Simulation summary

Crystal	Symmetry	Method	Result
NbIrGe	#62	r2SCAN	ρλ product along the least favorable axis 65.3 ×10⁻¹⁶ Ω m²
Sr2Cu2NpS5	C2/m	r2SCAN	Cu quadrupolar coupling constant CQ (absolute value) 10.6 MHz; frequency of the uppermost Cu NQR line 5.30 MHz
Ta5Nb5W2	#12	r2SCAN	Vzz at the W nucleus 1.59 ×10²¹ V/m²; (Vxx − Vyy)/Vzz at the W site 0.83
Ni4IrZn5	#123	r2SCAN	theoretical bandgap 0.00 eV
Pb2As2O7	#12	r²SCAN + SOC	SOC-induced valence-band spin splitting 0.00 meV; valence-band linear Rashba/Dresselhaus spin-splitting coefficient 0.00 eV Å; conduction-band spin splitting 0.00 meV; k-linear conduction-band spin-splitting coefficient 0.00 eV Å
NH4VBr3	#173	r²SCAN+U+rVV10 shifted to the HSE06 gap	long-wavelength index of refraction 1.83; ε∞ 3.33; refractive index at 589 nm 1.86; long-wavelength birefringence 0.017; birefringence at 589 nm 0.023; νd 32
Li3VO4·8H2O	#1	r²SCAN+rVV10 shifted to the HSE06 gap	direct optical absorption onset E_onset at 1 μm⁻¹ 5.78 eV; theoretical offset of the absorption onset above the band gap 0.01 eV; direct optical absorption onset E_onset at 10 μm⁻¹ 5.79 eV; direct optical absorption coefficient α at λ = 589 nm 0.00 per μm; ideal solar conversion efficiency of a 0.5 micron thick PV cell without phonon-assisted absorption 0.0 %
Pt3Ag2Au	#164	r2SCAN	N_5d(EF) of Pt in states/(eV·Pt atom) 0.57; N_4d(EF) of Ag in states/(eV·Ag atom) 0.042; N_5d(EF) of Au in states/(eV·Au atom) 0.080